| Formula | Case | Method | Remark | Result |
|---|---|---|---|---|
| CH$_{2}$CCH* → CHCCH* + H* on Mo(111) | - | harmonic transition-state theory on rev-vdW-DF2 | this method missed its lab check on barriers | log10 of the forward rate constant in s⁻¹ at 200 °C 7.3; log10 of the forward rate constant in s⁻¹ at 300 °C 8.3; log10 of the forward rate constant in s⁻¹ at 400 °C 9.0; base-10 logarithm of the per-site reverse rate constant in s⁻¹ at 300 °C and unit coverages 6.5 |
| TiCl$_{2}$* -> TiCl* + Cl* on γ-TiAl(110) with Al termination | - | harmonic transition-state theory on r2SCAN+rVV10//rev-vdW-DF2 | the same calculation in rev-vdW-DF2 missed its lab check on barriers; the energy of spin polarization is rev-vdW-DF2's; the slab's lower magnetic state isn't used | log10 of the forward rate constant in s⁻¹ at 200 °C 1.7; log10 of the forward rate constant in s⁻¹ at 300 °C 3.6; log10 of the forward rate constant in s⁻¹ at 400 °C 4.9; base-10 logarithm of the per-site reverse rate constant in s⁻¹ at 300 °C and unit coverages 11.1 |
| surface reaction TiNBr$_{3}$(ads) + H(ads) → TiNBr$_{2}$(ads) + HBr(ads) on N/Ti-terminated TiN(100) | - | harmonic transition-state theory on RPBE//rev-vdW-DF2 | freeing the products takes more than this barrier; only an estimate, as no saddle converged; a reactant or product has no intact minimum | log10(k$_{f}$/s⁻¹) at 200 °C, per site at unit coverages -0.5; log10(k$_{f}$/s⁻¹) at 300 °C, per site at unit coverages 1.9; log10(k$_{f}$/s⁻¹) at 400 °C, per site at unit coverages 3.6 |
| bimolecular surface reaction of IrCl(CO)$_{3}$ and BH$_{2}$ adsorbates to Ir(CO)$_{3}$ and BH$_{2}$Cl adsorbates on the (111) face of iridium | - | harmonic transition-state theory on RPBE//rev-vdW-DF2 | only an estimate, as no saddle converged; further bonds break past the saddle | log10(k$_{f}$/s⁻¹) at 200 °C, per site at unit coverages 7.0; log10(k$_{f}$/s⁻¹) at 300 °C, per site at unit coverages 7.9; log10(k$_{f}$/s⁻¹) at 400 °C, per site at unit coverages 8.6; base-10 logarithm of the per-site reverse rate constant in s⁻¹ at 300 °C and unit coverages 4.6 |
| the reaction CH3NCH2CHN(CH2)CH3* → CH3N(CH2)CHCHNCH3* + H* on Co/Si-terminated CoSi(100) | - | harmonic transition-state theory on RPBE//rev-vdW-DF2 | - | log10 of the forward rate constant in s⁻¹ at 200 °C 2.5; log10 of the forward rate constant in s⁻¹ at 300 °C 4.5; log10 of the forward rate constant in s⁻¹ at 400 °C 5.8; base-10 logarithm of the per-site reverse rate constant in s⁻¹ at 300 °C and unit coverages 2.0 |
| CCHCHCCHC* → CCHCHC* + CHC* on Rh(111) precovered with 4.0 N atoms/nm² | surface cell area 1.01 nm² | harmonic transition-state theory on rev-vdW-DF2 | this method missed its lab check on clean surfaces' barriers; the layer rearranges into a higher form than its reference, and a lower one may exist | log10 of the forward rate constant in s⁻¹ at 200 °C -2.4; log10 of the forward rate constant in s⁻¹ at 300 °C 0.5; log10 of the forward rate constant in s⁻¹ at 400 °C 2.5 |
| Cp–SiCl bond cleavage in adsorbed cyclo[CH(SiCl)CHCHCHCH] on Si-terminated tetragonal MoSi$_{2}$(112) (both fragments adsorbed) | - | harmonic transition-state theory on RPBE//rev-vdW-DF2 | the surface itself rearranges | log10 of the forward rate constant in s⁻¹ at 200 °C 6.2; log10 of the forward rate constant in s⁻¹ at 300 °C 7.6; log10 of the forward rate constant in s⁻¹ at 400 °C 8.5 |
| WOF$_{2}$* → WF$_{2}$* + O* on W(110) | - | harmonic transition-state theory on rev-vdW-DF2 | this method missed its lab check on barriers; the barrier may be too low, as DFT didn't follow the whole path | log10 of the forward rate constant in s⁻¹ at 200 °C 9.1; log10 of the forward rate constant in s⁻¹ at 300 °C 9.7; log10 of the forward rate constant in s⁻¹ at 400 °C 10.2; base-10 logarithm of the per-site reverse rate constant in s⁻¹ at 300 °C and unit coverages 4.4; log₁₀ of the surface reaction probability per collision from the gas phase at 300 °C 0.0 |
| surface reaction SiCl$_{3}$CH$_{2}$CHCH$_{2}$_ads → CH$_{2}$CHCH$_{2}$_ads + SiCl$_{3}$_ads on CoSi$_{2}$(111), Si termination | - | harmonic transition-state theory on RPBE//rev-vdW-DF2 | the reactant is unbound in this method, so this means little | log10 of the forward rate constant in s⁻¹ at 200 °C -2.5; log10 of the forward rate constant in s⁻¹ at 300 °C 0.4; log10 of the forward rate constant in s⁻¹ at 400 °C 2.4 |
| the reaction Ni(acac)2* + O* → Ni(CH3C(O)CHC(CH2)O)(acac)* + OH* on Ni(111) | acac: acetylacetonate | harmonic transition-state theory on RPBE//rev-vdW-DF2 | the barrier may be too low, as DFT didn't follow the whole path | log10(k$_{f}$/s⁻¹) at 200 °C, per site at unit coverages 7.3; log10(k$_{f}$/s⁻¹) at 300 °C, per site at unit coverages 8.4; log10(k$_{f}$/s⁻¹) at 400 °C, per site at unit coverages 9.1; base-10 logarithm of the per-site reverse rate constant in s⁻¹ at 300 °C and unit coverages 6.6 |
| reaction TiI4* + SiH3* → TiI3* + SiH3I* on Si-terminated C49-TiSi2(021) (axes a < c < b) | - | harmonic transition-state theory on rev-vdW-DF2 | this method missed its lab check on barriers; the surface itself rearranges; further bonds break past the saddle | log10(k$_{f}$/s⁻¹) at 200 °C, per site at unit coverages -2.8; log10(k$_{f}$/s⁻¹) at 300 °C, per site at unit coverages -0.1; log10(k$_{f}$/s⁻¹) at 400 °C, per site at unit coverages 1.7; base-10 logarithm of the per-site reverse rate constant in s⁻¹ at 300 °C and unit coverages 7.1 |
| the reaction SiF4* → SiF3* + F* on Si-terminated PtSi(011) (axes b < a < c) | - | harmonic transition-state theory on optB88-vdW//rev-vdW-DF2 | the same calculation in rev-vdW-DF2 missed its lab check on barriers | log10 of the forward rate constant in s⁻¹ at 200 °C 3.0; log10 of the forward rate constant in s⁻¹ at 300 °C 4.5; log10 of the forward rate constant in s⁻¹ at 400 °C 5.5; base-10 logarithm of the per-site reverse rate constant in s⁻¹ at 300 °C and unit coverages -4.3; log₁₀ of the surface reaction probability per collision from the gas phase at 300 °C -8.0 |
| surface reaction SiH$_{3}$N(C(CH$_{3}$)(NCH(CH$_{3}$)$_{2}$))(CH(CH$_{3}$)$_{2}$)(ads) → iPr-amd(ads) + SiH$_{3}$(ads) on NiSi$_{2}$(111) with Si termination | iPr-amd: N,N'-diisopropylacetamidinate | harmonic transition-state theory on rev-vdW-DF2 | this method missed its lab check on barriers | log10 of the forward rate constant in s⁻¹ at 200 °C 7.5; log10 of the forward rate constant in s⁻¹ at 300 °C 8.1; log10 of the forward rate constant in s⁻¹ at 400 °C 8.5; base-10 logarithm of the per-site reverse rate constant in s⁻¹ at 300 °C and unit coverages -1.3; log₁₀ of the surface reaction probability per collision from the gas phase at 300 °C -4.9 |
| surface reaction CH$_{2}$NH_ads → CH$_{2}$_ads + NH_ads on TaSi$_{2}$(10-12), Si termination | - | harmonic transition-state theory on r2SCAN+rVV10//rev-vdW-DF2 | the same calculation in rev-vdW-DF2 missed its lab check on barriers; the surface itself rearranges | log10 of the forward rate constant in s⁻¹ at 200 °C 3.0; log10 of the forward rate constant in s⁻¹ at 300 °C 4.9; log10 of the forward rate constant in s⁻¹ at 400 °C 6.2; base-10 logarithm of the per-site reverse rate constant in s⁻¹ at 300 °C and unit coverages -5.1; log₁₀ of the surface reaction probability per collision from the gas phase at 300 °C 0.0 |
| the reaction Ni(CO)4* → Ni(CO)3* + CO* on Al/Ni-terminated NiAl(110) precovered with 4.3 C2H5 per nm² | 0.94 nm² cell | harmonic transition-state theory on optB88-vdW//rev-vdW-DF2 | the same calculation in rev-vdW-DF2 missed its lab check on clean surfaces' barriers; the layer rearranges into a higher form than its reference, and a lower one may exist; may be too fast, as any rise to the separated fragments isn't counted | log10 of the forward rate constant in s⁻¹ at 200 °C 0.9; log10 of the forward rate constant in s⁻¹ at 300 °C 2.5; log10 of the forward rate constant in s⁻¹ at 400 °C 3.6; log10 of the reactive uptake coefficient at 300 °C, excluding site blocking by the layer -11.3 |
| dissociation of adsorbed CH$_{3}$NHCH into adsorbed CH$_{3}$NHC and an adsorbed H atom on Si-terminated MnP-type RhSi(011) (axes b < a < c) | - | harmonic transition-state theory on r2SCAN+rVV10//rev-vdW-DF2 | the same calculation in rev-vdW-DF2 missed its lab check on barriers | log10 of the forward rate constant in s⁻¹ at 200 °C -1.4; log10 of the forward rate constant in s⁻¹ at 300 °C 1.2; log10 of the forward rate constant in s⁻¹ at 400 °C 3.0; base-10 logarithm of the per-site reverse rate constant in s⁻¹ at 300 °C and unit coverages 5.0 |
| the reaction Ru(acac)2* → Ru(CH3C(O)CHC(CH2)O)(acac)* + H* on Ru(10-11) | acac: acetylacetonate | harmonic transition-state theory on rev-vdW-DF2 | this method missed its lab check on barriers | log10 of the forward rate constant in s⁻¹ at 200 °C 12.0; log10 of the forward rate constant in s⁻¹ at 300 °C 12.0; log10 of the forward rate constant in s⁻¹ at 400 °C 12.0; base-10 logarithm of the per-site reverse rate constant in s⁻¹ at 300 °C and unit coverages 6.0 |
| surface reaction Ta(CH$_{3}$)$_{4}$Cl_ads + H_ads → Ta(CH$_{3}$)$_{3}$Cl_ads + CH$_{4}$_ads on Al-terminated Al$_{3}$Ta(110) | - | harmonic transition-state theory on r2SCAN+rVV10//rev-vdW-DF2 | the same calculation in rev-vdW-DF2 missed its lab check on barriers; a lower path, on which other bonds change too, may exist; a lower minimum lies just before the saddle | log10(k$_{f}$/s⁻¹) at 200 °C, per site at unit coverages 7.3; log10(k$_{f}$/s⁻¹) at 300 °C, per site at unit coverages 8.4; log10(k$_{f}$/s⁻¹) at 400 °C, per site at unit coverages 9.2 |
| surface step Co(PF$_{2}$)(ads) → Co(ads) + PF$_{2}$(ads) on CoAl(110) with mixed Al/Co termination | - | harmonic transition-state theory on RPBE//rev-vdW-DF2 | - | log10 of the forward rate constant in s⁻¹ at 200 °C 11.8; log10 of the forward rate constant in s⁻¹ at 300 °C 11.9; log10 of the forward rate constant in s⁻¹ at 400 °C 12.0 |
| Mo(OH)* → Mo* + OH* step on silicon-terminated Mo$_{3}$Si(110) | - | harmonic transition-state theory on rev-vdW-DF2 | this method missed its lab check on barriers | log10 of the forward rate constant in s⁻¹ at 200 °C 4.2; log10 of the forward rate constant in s⁻¹ at 300 °C 5.5; log10 of the forward rate constant in s⁻¹ at 400 °C 6.4; base-10 logarithm of the per-site reverse rate constant in s⁻¹ at 300 °C and unit coverages 10.8 |
| reaction Hf(cyclo[CCHCHCHCH])* → Hf* + cyclo[CCHCHCHCH]* on Si-terminated HfSi(210) (axes b < c < a) | - | harmonic transition-state theory on optB88-vdW//rev-vdW-DF2 | the same calculation in rev-vdW-DF2 missed its lab check on barriers | log10 of the forward rate constant in s⁻¹ at 200 °C -14.1; log10 of the forward rate constant in s⁻¹ at 300 °C -9.2; log10 of the forward rate constant in s⁻¹ at 400 °C -5.8; base-10 logarithm of the per-site reverse rate constant in s⁻¹ at 300 °C and unit coverages 1.1 |
| C$_{2}$H$_{5}$* → C$_{2}$H$_{4}$* + H* on Co(0001) | - | harmonic transition-state theory on r2SCAN+rVV10//rev-vdW-DF2 | the same calculation in rev-vdW-DF2 missed its lab check on barriers | log10 of the forward rate constant in s⁻¹ at 200 °C 10.8; log10 of the forward rate constant in s⁻¹ at 300 °C 11.2; log10 of the forward rate constant in s⁻¹ at 400 °C 11.4; base-10 logarithm of the per-site reverse rate constant in s⁻¹ at 300 °C and unit coverages 8.3 |
| the reaction PH2* → PH* + H* on Al/Rh-terminated RhAl(110) | - | harmonic transition-state theory on optB88-vdW//rev-vdW-DF2 | the same calculation in rev-vdW-DF2 missed its lab check on barriers | log10 of the forward rate constant in s⁻¹ at 200 °C 9.5; log10 of the forward rate constant in s⁻¹ at 300 °C 10.2; log10 of the forward rate constant in s⁻¹ at 400 °C 10.7; base-10 logarithm of the per-site reverse rate constant in s⁻¹ at 300 °C and unit coverages 10.0 |
| the reaction ScCp2Cl* + AlCl3* → ScCp2* + AlCl4* on Al/Sc-terminated Al3Sc(111) | - | harmonic transition-state theory on optB88-vdW//rev-vdW-DF2 | the same calculation in rev-vdW-DF2 missed its lab check on barriers; further bonds break past the saddle | log10(k$_{f}$/s⁻¹) at 200 °C, per site at unit coverages 5.5; log10(k$_{f}$/s⁻¹) at 300 °C, per site at unit coverages 6.8; log10(k$_{f}$/s⁻¹) at 400 °C, per site at unit coverages 7.7; base-10 logarithm of the per-site reverse rate constant in s⁻¹ at 300 °C and unit coverages 13.1 |